Calculated properties

1. CaMgSn5 in Cmmm, No. 65: r²SCAN bare plasma frequency ω_pl 5.78 eV, rms electron group velocity at E_F 9.07 ×10⁵ m/s, figure of merit ρ_0λ 14.3 ×10⁻¹⁶ Ω m², plasma frequency along the direction where it is lowest 4.74 eV, maximum Drude plasma frequency 6.43 eV, ρλ product along the best axis 11.5 ×10⁻¹⁶ Ω m²
2. La6FeSn2S14 in P3, No. 143: r²SCAN band center ε_5s − E_VBM of occupied Sn states -9.25 eV, number of electrons in occupied 5p states per Sn atom 1.9, number of electrons in occupied 3p states per S atom 4.7, band center ε_3p − E_VBM of occupied S states -2.95 eV
3. Rb3Pr3P4S16 in P-1, No. 2: r²SCAN+rVV10 energy offset between the first and second valence bands 0.02 eV
4. NpPt5Si in P4/mmm, No. 123: r²SCAN bulk resistivity times mean free path along the axis where the product is largest 62.5 ×10⁻¹⁶ Ω m²
5. Li3USn2Te6 in C2/m, 119Sn Mössbauer spectrum: r²SCAN+rVV10 δ_IS (Sn, rel. to CaSnO3 or SnO2) 3.57 mm/s, nuclear quadrupole splitting of Sn 0.08 mm/s, EFG tensor eigenvalue V_zz for Sn -0.87 ×10²¹ V/m², (V_xx − V_yy)/V_zz at the Sn site 0.58
6. C7H9NOS in P21/c: r²SCAN+rVV10 shifted to the HSE06 gap refractive index at 589 nm for light polarized almost perpendicular to the bc plane 1.71, refractive index n along [010] at λ = 589 nm 1.79, index of refraction at 589 nm for light polarized 5° from the c-axis 1.88
7. ScNiAs in F-43m, No. 216: r²SCAN elastic constant C11 222 GPa, elastic constant C12 79.7 GPa, elastic constant C44 78.7 GPa
8. Y6Cu2S in P21/c, No. 14: r²SCAN first-neighbor distance r(Y–S) 2.69 Å, first-neighbor distance r(Y–Cu) 2.86 Å
9. LiCeCl5 in C2/c, No. 15: HSE calculated direct gap E_g^dir 2.92 eV, calculated SOC-corrected band gap 2.76 eV, calculated smallest direct gap including spin–orbit coupling (SOC) 2.76 eV
10. AuAlSe2 in P42/m: r²SCAN+rVV10 elastic constant C11 23.5 GPa, elastic constant C12 13.5 GPa, elastic constant C13 10.0 GPa, elastic constant C33 64.9 GPa, elastic constant C44 6.5 GPa, elastic constant C66 11.1 GPa
11. CaPdF4 in I4/mcm, No. 140: HSE calculated bandgap energy 3.43 eV
12. LaInO3 in P21/m: r²SCAN elastic constant C11 136 GPa, elastic constant C12 98.7 GPa, elastic constant C13 71.9 GPa, elastic constant C22 219 GPa, elastic constant C23 82.6 GPa, elastic constant C33 140 GPa
13. NaLi2UCl6 in R3, No. 146: r²SCAN+U magnetic moment on the uranium atom 2.72 Bohr magnetons
14. Sc2(SO4)3 in R-3c, No. 167: r²SCAN energy offset between the first and second valence bands 0.01 eV
15. Mn2Ga3 in P-3m1: r²SCAN enthalpy of formation -0.15 eV per atom
16. C6H18Cl4P2W in P21/c, No. 14: r²SCAN+rVV10 calculated bandgap energy 1.00 eV
17. Ti2TaC3 in Pnma: r²SCAN interband ε_2 at 0.5 eV 13, interband ε_2 at 0.75 eV 8.1, interband ε_2 at 1 eV 7.4, interband ε_2 at 1.25 eV 7.2, interband ε_2 at 1.5 eV 7.3, interband ε_2 at 2 eV 8.6
18. Sr2Ir4AlSi3 in P-4m2: r²SCAN density of states at the Fermi level 0.37 per eV per atom
19. V2Mo in C2/m: r²SCAN mean Bader atomic volume of vanadium 12.2 Å³, mean Bader atomic volume of molybdenum 17.6 Å³
20. La3Zn2Ga in P4/mmm: r²SCAN CIE 1976 lightness 83, a* (CIELAB colour) -3, CIELAB b* -1, C* (CIELAB color) 3
21. MgCdSnF6 in P312: r²SCAN average volume per atom 14.8 Å^3/atom
22. CuAlSnSe4 in Imma, No. 74: r²SCAN enthalpy of formation -0.60 eV per atom
23. W3MoTe6Se2 in P-6m2, No. 187: r²SCAN+rVV10 number of electrons in occupied 5p states per Te atom 4.1, band center ε_5p − E_VBM of occupied Te states -3.33 eV, number of electrons in occupied 4p states per Se atom 4.2, band center ε_4p − E_VBM of occupied Se states -3.87 eV
24. Zn2MoO4(SeO3) in P21, No. 4: r²SCAN modulus of rigidity (G) 21.3 GPa, E 55.6 GPa, lateral contraction ratio ν 0.30, density ρ 4.53 g/cm³, bulk modulus −V(∂P/∂V) 43.0 GPa, universal elastic anisotropy index 0.93; vs expt.: density = 4.545 g/cm³ (monoclinic, X-ray density)
25. NiIr2Sn4 in R-3m, No. 166: r²SCAN density of states at the Fermi level 0.41 per eV per atom
26. spinel CdGa2O4: r²SCAN conduction-band density-of-states effective mass 0.24 m0, effective density of states in the conduction band at room temperature 2.9e+18 per cm³, E_CB2 − E_CB1 4.21 eV, hole effective mass m_p* 1.7 m0, hole density-of-states effective mass 13 m0, effective density of states for holes at room temperature 1.2e+21 per cm³
27. PdAlSi in F-43m, No. 216: r²SCAN 4d-projected local density of states at the Fermi level per eV per palladium atom 0.13, 3p-projected local density of states at the Fermi level per eV per aluminum atom 0.23, 3p-projected local density of states at the Fermi level per eV per silicon atom 0.45
28. Sr2Al3Si in Pmm2: r²SCAN EFG tensor eigenvalue V_zz for Si -0.79 ×10²¹ V/m², (V_xx − V_yy)/V_zz at the Si site 0.28
29. RbGeBr3 in Pna21: r²SCAN+rVV10 hole eff. mass (c direction) 0.30 m0, hole effective mass along [100] 0.36 m0, m*_h,b 0.39 m0
30. Rb2Th(BO3)2 in R-3m, No. 166: HSE calculated direct gap E_g^dir 5.70 eV, calculated SOC-corrected band gap 5.70 eV, calculated smallest direct gap including spin–orbit coupling (SOC) 5.70 eV
31. K2CrCl4 in P4/mmm: r²SCAN+U+rVV10 average volume per atom 28.9 Å^3/atom
32. KSr2NpO5 in Immm, No. 71: r²SCAN enthalpy of formation -2.98 eV per atom